First-principles data

Compound	Space group	System	Method	Valence band maximum below the vacuum level [eV]
AuRhO2	P63/mmc	(10-10) surface, 5.3 Å film	PBEsol	5.12
MoSTe	-	Sb substituting for Mo (8-fold site) in a sheet, 1 in 12	r2SCAN	5.09
tetragonal BeZn3Te4 (beryllium zinc telluride)	I-42m	(1 0 0) face, 6.0 Å slab	r2SCAN	5.43
trigonal ZnHfN2 (zinc hafnium nitride)	P3m1	(11-20) face, 4.8 Å slab	HSE12	4.90
PbSn2SSe2	I4/mmm	(110) surface, 11.8 Å film	LDA	4.32
monoclinic Cs3BAs2 (1 1 0) surface	C2/c	20.2 Å slab	HSE06	2.79
HfTiSnS6 (hafnium titanium tin sulfide)	-	neutral V(Ti) in a sheet, 36-atom supercell	HSE06	6.92
monoclinic AuY2P2O (1 1 0) surface	C2/m	11.5 Å slab	PBEsol	3.45